Calculated properties

gas-phase dissociation Ge(NMe2)⁺ → Ge + NMe2⁺ (rearranged) | ωB97M-V//ωB97X-D3(BJ) (remark: not checked against measurements; an atom's spin-orbit lowering may be too small) | fragmentation energy at 0 K: 2.49 eV
the reaction Al(CH3)2(Cp)* → Al(CH3)2* + (Cp)* on Al-terminated D023-ZrAl3(110) | rev-vdW-DF2 (remark: this method puts whole depositions too far uphill) | reaction energy E_rxn, non-interacting separate adsorbates: -0.19 eV